DFT results

compound  space group  case  functional  remark  result
gaseous In(SiH3)3  -  name: tris(silyl)indium  r2SCAN-D4//ωB97X-D3(BJ)  not checked against measurements  vertical ionization energy 8.54 eV; adiabatic ionization energy 7.83 eV; vertical electron affinity 1.28 eV; adiabatic electron affinity 1.58 eV; anion vertical detachment energy 2.11 eV
bare RuAl(110)  -  Al atom (bonded to 2 C and Cl, and to 2 Ru and Al of the surface) of intact adsorbed AlMe2Cl, coverage 1.00 per nm²  PBEsol ΔSCF on r2SCAN+rVV10 geometries  its lab check passed, but had no case like this; at best metastable, as a reacted form is lower  core-level Al 2p3/2 binding-energy shift (relative to the substrate's own line) 1.22 eV
oxidation of the Si-Ge bond in the SiGe cluster model SiH2F-GeH3 by aqueous peracetic acid  -  1 M etchant, +3 explicit H2O, multi-step oxidation  ωB97M-V/SMD//B3LYP-D4  this method missed its lab check; ωB97M-V's barriers for Ge and SiGe are far above those from measured etch rates  gas-phase electronic part of the Gibbs energy barrier at 25 °C 62.2 kJ/mol; continuum solvation part of the Gibbs energy barrier at 25 °C -40.4 kJ/mol; zero-point part of the Gibbs energy barrier at 25 °C 0.1 kJ/mol; thermal enthalpy part of the Gibbs energy barrier at 25 °C -0.3 kJ/mol; entropic (-TΔS) part of the Gibbs energy barrier at 25 °C 51.6 kJ/mol
unpassivated silicon (100) in the p(2×2) tilted-dimer structure  -  Cl atom (in Cl3Hf; bonded to Hf; one of 3 alike) of the adsorbed product of the step HfCl4 → HfCl3* + Cl*, at a coverage of 0.85/nm²  PBEsol ΔSCF on r2SCAN+rVV10 geometries  not checked against measurements; the product may have lower forms  core-level Cl 2p3/2 binding-energy shift (relative to Cl bonded to Hf in gaseous HfCl4) -2.59 eV
InGaZnO4  P2/m  Al on Ga's site next to a vacancy of O, Ga and Zn ordered in rows, charge 0, on the O site with 2 Ga at 1.88 to 2.15 Å and 2 Zn at 1.97 Å, atom: Ga with 4 O at 1.95 to 2.23 Å, 1.6 Å from the defect  HSE06 ΔSCF on r2SCAN geometries  such values missed their lab check, which had only other elements  core-level Ga 2p binding-energy shift (relative to the perfect crystal) -0.39 eV
Cu2O(100) with 5.6 bridging OH per nm² (a model of copper's native oxide), carrying the product of O-H* + Ru(PhEt)(Et-chd) → O-Ru(PhEt)(Et-chd·H)*  -  H2 adsorbed, surface cell area 1.43 nm², p = 10 Pa  transition-state theory on r2SCAN+rVV10  not checked against measurements  log10 of the equilibrium fractional coverage by the intact molecule, ignoring reactions (250 °C) -7.0
inward diffusion of B at the ferromagnetic Co(0001) surface  -  B areal density 2.1 nm⁻², from the energetically preferred site in the top 2.15 Å to that 2.15–4.3 Å below the surface  RPBE + harmonic transition-state theory on rescaled rev-vdW-DF2 geometries and vibrations  not checked against measurements; a lower route may have been missed  log10 of the rate constant in s⁻¹ (200 °C) -5.7; log10 of the rate constant in s⁻¹ (300 °C) -2.5; log10 of the rate constant in s⁻¹ (400 °C) -0.2
Rh  Fm-3m, no. 225  randomly distributed C interstitials, 5.8 for every 100 atomic sites of the perfect crystal  GGA-PBEsol  -  density 12.4 g/cm³; volume change from the perfect crystal with as many sites (uncertain by 0.5 points or more) 3.4 %
RhI3 + I channel of gas-phase RhI4 dissociation  -  -  B2GP-PLYP-D3(BJ)//ωB97X-D3(BJ)  not checked against measurements; a ground state's spin is unsure  bond dissociation energy at 0 K 1.51 eV
layered hexagonal AlN constrained to remain unbuckled with Y/(total cations) = 25% and the dopants filling entire cation rows along the c direction  -  variable-cell relaxation to zero stress, Al36Y12N48 supercell  HSE06 on r2SCAN+rVV10 geometries  this method missed its lab check  calculated band gap (counting any defect levels) 2.46 eV
reaction 3 Ir(C2H4)2Cp(g) + 5 SiH3N(CH3)2(g) → Ir3Si5(s) + 3 CpH(g) + 17/2 C2H4(g) + 5 HCN(g) + 27/2 H2(g)  -  -  rev-vdW-DF2  this method missed its lab check, putting depositions too far uphill  electronic reaction energy 7.78 eV; reaction free energy with each gas at 1 bar (200 °C) -8.79 eV; reaction free energy with each gas at 1 bar (300 °C) -11.72 eV; reaction free energy with each gas at 1 bar (400 °C) -14.65 eV
clean CoSi2(111) surface with Si–Co–Si trilayer termination  -  I atom (bonded to Co and Si of the surface; one of 2 alike) of reacted SiH2I2 (split into SiH2 (on Co and Si) and 2 × I (on Co and Si)), at a coverage of 0.91/nm²  RPBE ΔSCF on r2SCAN+rVV10 geometries  not checked against measurements; other products may be lower  core-level I 3d5/2 binding-energy shift (relative to I bonded to Si in gaseous SiH2I2, after adding the adsorbate-free surface's work function) -2.07 eV
Li-for-Al substitution at the (10-10) 180° domain wall of wurtzite-structure AlN  -  inversion domain boundary of zigzag IDB* type, charge state -2, wall area per defect 93 Å², wall advancing as a flat plane  r2SCAN+rVV10  not checked against measurements; the path didn't fully converge; uncorrected for its images' field, which can attract the wall  barrier for the wall to step through the defect (easier direction) 2.350 eV; barrier for the wall to step through the defect (harder direction) 2.809 eV; highest overall climb for the wall to pass the defect (easier direction) 3.389 eV; highest overall climb for the wall to pass the defect (harder direction) 3.460 eV
rutile TiO2  P42/mnm, no. 136  Cu_{Ti} center  DD-RSH-CAM  -  distance from the Cu atom to its nearest neighbour, O (charge -1) 1.97 Å; displacement of the Cu atom from the lattice site (charge -1) 0.00 Å; distance from the Cu atom to its nearest neighbour, O (charge -2) 2.03 Å; displacement of the Cu atom from the lattice site (charge -2) 0.00 Å
amorphous InGa3Zn2O8 with an amorphous Al2O3 overlayer  -  Al atom (bonded to 5 O at 1.75 to 2.18 Å; 0.1 Å into the amorphous InGa3Zn2O8 from the interface) in a stack  HSE06  one small model of the interface  intrinsic-atomic-orbital (IAO) charge of Al (ground state) 1.29 e
aqueous cleavage of the Si-Si bond of Si(SiH3)(PH2)(OH)-SiH3 (a cluster model of silicon with phosphorus) by F⁻  -  1 M etchant, 3 more waters treated explicitly, associative channel  PBE0-D3(BJ)/SMD//B3LYP-D4  this method missed its lab check  Gibbs energy barrier at 25 °C (largest rise from the reactants or any minimum reached first) 73.5 kJ/mol; log10 of the Eyring rate per bond in s⁻¹ (25 °C, 1 mol/L of etchant) -0.1
conversion of the adsorbates Al(CH3CH(CH2)CH3)3Cl and Rh(PF3)2 into the adsorbates Al(CH3CH(CH2)CH3)2Cl and Rh(CH3CH(CH2)CH3)(PF3)2 on RhAl(110) terminated by a mixed Al–Rh layer  -  -  harmonic transition-state theory on r2SCAN+rVV10//rev-vdW-DF2  the same calculation in rev-vdW-DF2 missed its lab check on barriers; an adsorbate has partly split  log10 of the backward rate constant in s⁻¹ (300 °C, per site at unit coverages) -3.4
sinoite (Si2N2O)  -  Fe_{Si} center, charge 0, spin 2, about C1 symmetry, nucleus: Si with 1 O at 1.61 Å and 3 N at 1.72 to 1.73 Å, 3.01 Å from the atom with the most spin  r2SCAN on HSE06 geometries  the isotropic part lacks core polarization  isotropic ²⁹Si hyperfine coupling a -7.12 MHz; axial ²⁹Si hyperfine coupling b (A∥ = a + 2b) -0.80 MHz
hydroxylated bixbyite In2O3(111) with a bridging OH coverage of 3.4 per nm², in which 2.3 OH per nm² have been replaced by F  -  lateral cell area of 1.78 nm²  r2SCAN+rVV10  -  number of broken back bonds in the cell 0.0
clean α-Al2O3(0001) surface  -  etch step *AlCl + HCl(g) → *AlCl-Cl + H (on 1 O) (HCl splitting its H-Cl bond; once the site has reacted with 1 HCl), lateral cell area of 1.37 nm²  transition-state theory on r2SCAN+rVV10  not checked against measurements; a barrierless path may exist  log10 of the rate of crossing the barrier in s⁻¹ (from the gas at 1 Torr, per free site, 250 °C) 3.0; log10 of the rate of crossing the barrier in s⁻¹ (from the gas at 1 Torr, per free site, 600 °C) 2.7; log10 of the rate constant of crossing the barrier in s⁻¹ (from the adsorbed state, 25 °C) -1.2; log10 of the rate constant of crossing the barrier in s⁻¹ (from the adsorbed state, 250 °C) 4.6; log10 of the rate constant of crossing the barrier in s⁻¹ (from the adsorbed state, 600 °C) 7.6
alpha-quartz SiO2  P3221  Ga on Si's site next to P on Si's site, charge -1, spin 1/2, about C1 symmetry  DD-PBE0 on HSE06 geometries  this charge is never the stable one  net spin on all the Ga atoms 0.00 electrons; net spin on all the O atoms 0.46 electrons; net spin on all the P atoms 0.54 electrons; net spin on all the Si atoms 0.01 electrons
a-InGaZnO (In:Ga:Zn = 2:1:2)  -  O atom (bonded to 1 In and 3 Zn; 3.14 Å from the defect) at interstitial H (charge -1; as H on metal; nearest metals Zn at 1.7 Å, In at 1.8 Å, In at 2.4 Å, In at 3.1 Å and Zn at 3.6 Å)  HSE06 on r2SCAN geometries  such values missed their lab check; a learned potential made the glass; usually not the lowest form at this charge; the sign means little, as η is near 1  quadrupole coupling C_Q of ¹⁷O -2.78 MHz
dissociative (e,2e) reaction of gas-phase CF3CHFCHF2 leading to neutral CHF2CHCF3 and the F⁺ ion  -  parent molecule: 1,1,1,2,3,3-hexafluoropropane  CCSD(T)//ωB97X-D3(BJ)  -  thermochemical threshold energy at 0 K 22.02 eV
intermetallic HfRe2  P63/mmc, no. 194  DFT-r2SCAN optimised crystal structure  HSE06  -  product ρλ of resistivity and mean free path (constant mean free path, along a) 13.7 ×10⁻¹⁶ Ω m²; product ρλ of resistivity and mean free path (constant mean free path, along c) 10.9 ×10⁻¹⁶ Ω m²; product ρλ of resistivity and mean free path (constant mean free path, from the conductivity's mean over directions) 12.6 ×10⁻¹⁶ Ω m²
a-InGaZnO (In:Ga:Zn = 1:2:1)  -  O atom (neighbours Ga at 1.81 Å (which has 4 O), Ga at 1.92 Å (5 O), In at 2.19 Å (6 O); 1.67 Å from the defect) at an O vacancy (charge +2; the missing O was bonded to 3 Ga; nearest metals Ga at 2.0 Å, Ga at 2.1 Å, Ga at 2.2 Å, Zn at 2.7 Å and Zn at 3.1 Å)  r2SCAN ΔSCF  not checked against measurements; a learned potential made the glass; without the cell's charged background, about 0.2 eV higher per unit of positive charge  core-level O 1s binding-energy shift (relative to its element's mean in the defect-free film) 0.22 eV
interstitial O in amorphous In-Ga oxide (In:Ga = 1:2)  -  at a site where it rests at charge 0 as a peroxide ion, with O bonded to Ga at 1.90 Å, Ga at 2.05 Å, and O bonded to Ga at 1.97 Å, Ga at 2.01 Å, Fermi level at the conduction band minimum, against ½O2  HISS  a learned potential made the glass; not checked against measurements, and a related check on crystals missed; one site in one model  formation energy (charge -2) -2.49 eV
GaAs  F-43m  in compression along [111], other stresses relaxed  GGA-PBEsol  not checked against measurements; in r2SCAN an instability sets in before the peak  ideal compressive strength (first peak of the true stress) 19.5 GPa; engineering compressive strain at the peak stress 18 %
organosilicate glass (SiCOH) with CH3/Si = 1/3 (Si30C10O55H30 model)  -  reaction Si-CH3 + H2O → Si-OH + CH4 of one molecule with one Si-CH3 bond, scission of one 1.83 Å bond chosen for its low-lying transition state, with 3 O and 1 C around the attacked silicon and 3 H and 1 Si around the leaving carbon, whose other bonds lie 109°, 111° and 113° from it  rev-vdW-DF2 on r2SCAN+rVV10 geometries  not checked against measurements; the glass is a bond-switching model  energy of the molecule beside the bond before it reacts (relative to the free gas and the empty glass) -0.28 eV
gas-phase reaction Zr(NMe2)4(CO) → Zr(NMe2)4 + CO  -  -  r2SCAN-D4//PBE0-D3(BJ)  not checked against measurements  bond dissociation enthalpy at 298 K 24.7 kJ/mol
slab model of the orthorhombic Pca21 Hf0.5Zr0.5O2 (111) surface (free-standing, 5 cation layers)  -  polar axis: c, cation order: alternating Hf/Zr planes, biaxial strain: +3%, adsorbates: none  one-shot HSE06 on r2SCAN+rVV10 orbitals and geometries  this method missed its lab check; the k-mesh can miss a band edge  ionisation energy (from the bulk band edge, polarization's positive face) 7.55 eV; ionisation energy (from the bulk band edge, polarization's negative face) 8.07 eV
a-InGaZnO (In:Ga:Zn = 3:2:1)  -  In atom (bonded to 5 O; 3.96 Å from the defect) at an O vacancy holding one H (charge -1; as H on metal; the missing O was bonded to 2 In, 1 Ga and 1 Zn; nearest metals Ga at 2.1 Å, In at 2.1 Å, Zn at 2.4 Å, In at 2.5 Å and In at 3.6 Å)  LAK on r2SCAN geometries  such values missed their lab check, which had only other elements; a learned potential made the glass; metals trap two of the electrons, and in HSE06 such forms are almost never as stable as charge +1; includes a lasting rearrangement of the glass  quadrupole coupling C_Q of ¹¹⁵In 235 MHz
the gas-phase ion-pair formation e⁻ + IrF3 → IrF2⁺ + F⁻ + e⁻  -  -  CCSD(T)//ωB97X-D3(BJ)  not checked against measurements  thermochemical threshold energy at 0 K 10.25 eV